| Formula | System | Method | Remark | Result |
|---|---|---|---|---|
| an antiparallel bilayer of SnS2 in AbC CbA stacking | sites lettered from the bottom, anions in capitals | HSE06-D3(BJ) on r2SCAN+rVV10 geometries | not checked against measurements; sensitive to the layer spacing, which this method didn't relax | total energy minus that of the AbC AcB-stacked structure 111.33 meV per unit cell |
| double-layer ZrSe2 with a 180° interlayer rotation and atomic planes stacked AbC CbA from bottom to top | site letters run upward through the stack, cations lowercase and anions uppercase | rev-vdW-DF2 | not checked against measurements; sensitive to the choice of valence shells | total energy minus that of the AbC AcB-stacked structure 68.88 meV per unit cell; interlayer distance between facing atomic planes 3.564 Å |